DFT results

Formula & Symmetry & Method & Result \\
\hline
Au₂Sb₃ & R-3m & r²SCAN+rVV10 & avg. Bader vol. (Au) 22.8 Å^3; avg. Bader vol. (Sb) 24.7 Å^3 \\
Rh₃Sr₂Zn & R-3m & DFT (r2SCAN) & avg. Bader vol. (Sr) 16.9 Å^3; avg. Bader vol. (Rh) 21.7 Å^3; avg. Bader vol. (Zn) 15.3 Å^3 \\
AuCu₄Tb & F-43m & DFT (r2SCAN) & avg. Bader vol. (Tb) 15.0 Å^3; avg. Bader vol. (Cu) 12.9 Å^3; avg. Bader vol. (Au) 21.5 Å^3 \\
Cu2Fe2Ge4O13 & P21/m & r²SCAN+U & avg. Bader vol. (Cu) 11.1 Å^3; avg. Bader vol. (Fe) 8.1 Å^3; avg. Bader vol. (Ge) 7.5 Å^3; avg. Bader vol. (O) 14.1 Å^3 \\
GaHfZn₂Zr & Amm2 & DFT (r2SCAN) & avg. Bader vol. (Hf) 16.3 Å^3; avg. Bader vol. (Zr) 16.1 Å^3; avg. Bader vol. (Zn) 16.7 Å^3; avg. Bader vol. (Ga) 20.7 Å^3 \\
Sc3Ag4Ge2 & P-62m & DFT (r2SCAN) & avg. Bader vol. (Sc) 12.0 Å^3; avg. Bader vol. (Ag) 21.0 Å^3; avg. Bader vol. (Ge) 24.4 Å^3 \\
C₈H₁₄Cl₄O₅Sn₂ & P-1 & r²SCAN+rVV10 & avg. Bader vol. (Sn) 13.4 Å^3; avg. Bader vol. (H) 7.0 Å^3; avg. Bader vol. (C) 9.3 Å^3; avg. Bader vol. (O) 15.4 Å^3; avg. Bader vol. (Cl) 30.0 Å^3 \\
GeI₆TlV & P312 & r²SCAN+U+rVV10 & avg. Bader vol. (Tl) 32.2 Å^3; avg. Bader vol. (Ge) 17.4 Å^3; avg. Bader vol. (V) 12.7 Å^3; avg. Bader vol. (I) 46.4 Å^3 \\
Pd₆Sb₄Sr & P-6m2 & DFT (r2SCAN) & avg. Bader vol. (Sr) 18.5 Å^3; avg. Bader vol. (Pd) 19.0 Å^3; avg. Bader vol. (Sb) 21.6 Å^3 \\
Cu₄InYb & F-43m & DFT (r2SCAN) & avg. Bader vol. (Yb) 14.7 Å^3; avg. Bader vol. (Cu) 14.2 Å^3; avg. Bader vol. (In) 20.1 Å^3 \\
B₇Fe₄Nb₃ & Cmcm & DFT (r2SCAN) & avg. Bader vol. (Nb) 11.6 Å^3; avg. Bader vol. (Fe) 9.9 Å^3; avg. Bader vol. (B) 8.2 Å^3 \\
Ga₃V & I4/mmm & DFT (r2SCAN) & avg. Bader vol. (V) 11.6 Å^3; avg. Bader vol. (Ga) 15.3 Å^3 \\
NbTe₄Ti & P2/m & r²SCAN+rVV10 & avg. Bader vol. (Ti) 10.9 Å^3; avg. Bader vol. (Nb) 15.5 Å^3; avg. Bader vol. (Te) 35.3 Å^3 \\
Li₈O₆Zr & R-3 & DFT (r2SCAN) & avg. Bader vol. (Li) 2.9 Å^3; avg. Bader vol. (Zr) 10.0 Å^3; avg. Bader vol. (O) 16.6 Å^3 \\
C₇H₁₀NO₅P & P-1 & r²SCAN+rVV10 & avg. Bader vol. (C) 9.8 Å^3; avg. Bader vol. (H) 4.5 Å^3; avg. Bader vol. (P) 3.7 Å^3; avg. Bader vol. (O) 16.1 Å^3; avg. Bader vol. (N) 11.8 Å^3 \\
Cr₂MgO₈P₂ & P-1 & r²SCAN+U & avg. Bader vol. (Mg) 5.2 Å^3; avg. Bader vol. (Cr) 11.2 Å^3; avg. Bader vol. (P) 2.8 Å^3; avg. Bader vol. (O) 14.7 Å^3 \\
Al₃Ir₄Ti & I4/mmm & DFT (r2SCAN) & avg. Bader vol. (Ti) 8.4 Å^3; avg. Bader vol. (Ir) 22.3 Å^3; avg. Bader vol. (Al) 4.4 Å^3 \\
BiMn₄Se₈ & R-3m & r²SCAN+rVV10 & avg. Bader vol. (Bi) 23.8 Å^3; avg. Bader vol. (Mn) 10.8 Å^3; avg. Bader vol. (Se) 30.8 Å^3 \\
CdSiTe₄Tl₂ & I-42m & r²SCAN+rVV10 & avg. Bader vol. (Tl) 29.3 Å^3; avg. Bader vol. (Cd) 22.1 Å^3; avg. Bader vol. (Si) 16.0 Å^3; avg. Bader vol. (Te) 38.8 Å^3 \\
GaNb₂V₃ & P6₃/mmc & DFT (r2SCAN) & avg. Bader vol. (Nb) 16.9 Å^3; avg. Bader vol. (V) 13.2 Å^3; avg. Bader vol. (Ga) 16.8 Å^3 \\
C₂₀H₁₃N₃S & P-1 & r²SCAN+rVV10 & avg. Bader vol. (C) 10.7 Å^3; avg. Bader vol. (H) 6.7 Å^3; avg. Bader vol. (N) 13.4 Å^3; avg. Bader vol. (S) 26.9 Å^3 \\
InP₂Pd₇Te₂ & I4/mmm & DFT (r2SCAN) & avg. Bader vol. (Pd) 17.4 Å^3; avg. Bader vol. (In) 15.0 Å^3; avg. Bader vol. (P) 16.4 Å^3; avg. Bader vol. (Te) 26.3 Å^3 \\
Au₂PdTi₂ & C2/m & DFT (r2SCAN) & avg. Bader vol. (Ti) 10.5 Å^3; avg. Bader vol. (Pd) 18.2 Å^3; avg. Bader vol. (Au) 21.5 Å^3 \\
B₃CrFe & Cmcm & DFT (r2SCAN) & avg. Bader vol. (Cr) 8.1 Å^3; avg. Bader vol. (Fe) 9.0 Å^3; avg. Bader vol. (B) 7.4 Å^3 \\